- molybdenum [Im$\bar{3}$m, cubic], interstitial Br atom ($\mathrm{Br_{i}}$), another low site, Br next to 8 Mo, 1.76 Å from the nearest ideal Mo site: r2SCAN nearest Br–Mo separation 2.28 Å